compound  system  method  remark  net per-cycle Ir growth at 400 °C [atoms/nm²]
thermal atomic layer deposition of Ir by sequential exposure of Ir(211) to (η⁵-C₅H₅)Ir(η⁴-C₄H₆) and HCOOH  doses: 10 Pa for 2 s then 100 Pa for 10 s, with 5 s purges  a mean-field microkinetic model on r2SCAN+rVV10//rev-vdW-DF2 (worse than guessing on published processes)  this model missed its lab check; every site acts as a step edge in the model; the precursor already loosens a ligand as it lands; the model has no sink for the precursor's carbon, so any that stays limits growth; self-limited growth, with solid C favoured  0.47